Calculations on Sc₃TiIn₄ (I4/mmm, tetragonal) (lattice fixed to that of LuSc₃In₄) with DFT-PBEsol yield a frequency of the lowest Γ-point optical mode (negative values denote imaginary frequencies) of 47.14 cm-1.
With DFT-HSE06, we obtain for Ga2Se2Te (I41md) (+3% biaxial strain in the (100) plane) a calculated E_g^dir of 2.332 eV.